Simulation summary

Formula	Symmetry	Method	n(Ag 4d) per atom summed over filled states	Occupied Ag 4d band center relative to the valence band maximum [eV]	n(In 5s) per atom summed over filled states	Occupied In 5s band center relative to the valence band maximum [eV]	n(In 5p) per atom summed over filled states	Occupied In 5p band center relative to the valence band maximum [eV]
AgIn(BF4)2	P-3	DFT-r2SCAN	10	-0.43	1.9	-0.75	0.3	-4.43